First-principles data

formula & space group & case & method & ionization potential (IP) [eV] \\
\hline
rhombohedral ordered Mg$_{0.2}$Cd$_{0.8}$Te(11-20) slab & R3m & 9.2 Å film & DFT (PBEsol) & 5.40 \\